DFT results

Ca2PdPtIn (C2) by r2SCAN+SOC (remark: doubtful: it includes the strain energy of another functional's geometry) -> mixing energy relative to Ca2Pt2In and Ca2Pd2In in the C2/c structure -2.866 meV/atom